DFT results

Compound & Space group & Case & Functional & Peak relaxation-time-normalized power factor at 300 K [×10¹⁰ W/(m K² s)] & Peak relaxation-time-normalized power factor at 600 K [×10¹⁰ W/(m K² s)] & Peak relaxation-time-normalized power factor at 900 K [×10¹⁰ W/(m K² s)] \\
\hline
orthorhombic ZrRhP & Pnma & hole transport & HSE06 with spin–orbit coupling & 17 & 27 & 24 \\
tetragonal indium(I) fluoride (InF) & P4/nmm & electrons as charge carriers & HSE06 with spin–orbit coupling & 1.2 & 4.6 & 11 \\